BaRh3Zn2 (P6/mmm); HSE06; calculated energy gap 0.00 eV
CdMg₇S₆Se₂ (P3m1); HSEsol; calculated energy gap 3.28 eV
Hg₃Be₂Se₃Te₂ (R3m), at 4 gigapascals; r2SCAN; calculated energy gap 0.00 eV
C₁₀H₈N₃O₆V (C2); HSE06+D3(BJ); calculated energy gap 4.12 eV
Al₂Nb₂C₃ (C2/m); PBEsol; calculated energy gap 0.00 eV
wurtzite-stannite copper zinc germanium selenide; HSE06; calculated energy gap 1.05 eV; vs expt.: Cu2ZnGeSe4 (phase not stated): band gap = 1.6 eV (direct)
Nb₄Mo₃Ni₂ (P3̄m1), -2.25% [11̄00] uniaxial strain; HSE06; calculated energy gap 0.00 eV
Ni₂HgGa (P4₂/mmc); r2SCAN; calculated energy gap 0.00 eV
CS2 (P63/mmc); HSE06; calculated energy gap 0.00 eV
Au₈Ag (I4/mmm), +0.5% [110] uniaxial strain; PBEsol; calculated energy gap 0.00 eV
Ca4TaNbO9 (P3c1); DD-r2SCANH; calculated energy gap 6.80 eV
Pt₇Ge (Fm3̄m), +2% [110] uniaxial strain; HSE06; calculated energy gap 0.00 eV